Computed values

crystal & space group & system & method & MLIP migration energy for vacancy-mediated Ti diffusion along the most favorable pathway [eV] \\
\hline
Ti$_4$N$_5$ & No. 87 & ion: Ti, by: vacancy, directions: 1 & a learned potential (on structures that it relaxed and DFT didn't) & 2.49 \\